Computed values

According to r2SCAN, Sr3LiAu2Sn3 in R32 has a density of 6.885 g cm⁻³, an average nearest-neighbor distance ⟨dNN⟩ of 3.022 angstrom, an a of 8.473 angstrom, a cell length c of 11.87 angstrom, a mean separation ⟨d⟩ between lithium and its 3 closest neighbors of 2.820 angstrom and a mean separation ⟨d⟩ between gold and its 3 closest neighbors of 2.827 angstrom.
According to BLYP, the (010) surface of Ti2Nb3N5 in C2/m (4.3 Å film) has a work function of 2.3 eV.
According to PBEsol0, a substitutional Sb impurity at the Se site (SbSe) (next to 1 In) in YInSe₃ in P3m1 (1 of 27 replaced) has a net magnetic moment of the simulation cell (spin only) of 1 μ_B and a largest on-site spin moment of 0.450 μ_B.
According to HSE06, a (112̄0) slab of MgLaCuP₂ in P3m1 (thickness t = 8.2 Å) has an average nearest-neighbor distance ⟨dNN⟩ of 2.514 angstrom, a geometric slab thickness excluding atomic radii of 6.204 angstrom and a minimum interatomic distance of 2.360 angstrom.
According to HSE06+D3(BJ), a neutral vacant Se site (VSe) in As₃Se₂ in R3̄m (supercell of 35 atoms) has a density of states within about 0.4 eV of the Fermi energy of 0.297 states/eV per atom.
According to LDA+U, a substitutional C impurity at the O site (CO) in γ-Ni₂SiO₄ (x_C = 12.5%) has a net magnetic moment of the simulation cell (spin only) of 6 μ_B and a largest on-site spin moment of 1.764 μ_B.
According to r2SCAN, a neutral La vacancy in LaYGa2 in P4/mmm (32-atom cell, from the pure elements) has a ΔEf of 1.9 eV.
According to r2SCAN, Al2B3P4As in R3m has an effective mass of electrons of 0.40 m_e.
At the HSE06 level, LaInZnTe2Se in Pm shows an effective mass of electrons of 0.28 m_e.
At the PBEsol+DMFT level, a neutral vacant O site (VO) (site 1 of 2) in NiBi₂O₆ in Pnnm (supercell of 36 atoms) shows a largest persistent d-electron local moment in the paramagnet of 0.371 μ_B and a maximum short-time (τ = 0) d-shell moment of 1.304 μ_B.
At the r2SCAN+rVV10 level, a (100) slab of KAgF₃ in Pnma (thickness t = 12.3 Å) shows a density of states within about 0.2 eV of the Fermi energy of 0.238 states/eV per atom.
At the GAM level, a substitutional Pb impurity at the As site (PbAs) (5-fold site) in LaIrPdAs₂ in P4/nmm (1 of 16 replaced) (remark: doubtful: the differences between the cells may be largely numerical noise or rounding) shows a density of states within about 0.4 eV of the Fermi energy of 0.506 states/eV per atom.
At the HSE06 level, the (010) surface of Fe2P2O7 in C2/m (11.9 Å film) (remark: doubtful: the cells may differ in a second way, such as a distortion that only some of them made, so their differences needn't come from the stated change) shows an electron affinity χ of 2.1 eV.
According to r2SCAN+D3(BJ), a neutral vacant Ta site (VTa) (11-fold site) in Ta₆Ga₅ in P6₃/mmc (supercell size: 44 atoms, chemical potential limit: Ta-rich) has a ΔEf of 2.6 eV.
At the MS-B86bl level, the (110) surface of TiWB2 in Amm2 (4.4 Å film) shows a work function of 4.3 eV.
At the WC level, a (110) slab of TiIrZnGa in F4̄3m (thickness t = 10.8 Å) shows a calculated E_gap of 0.0 eV.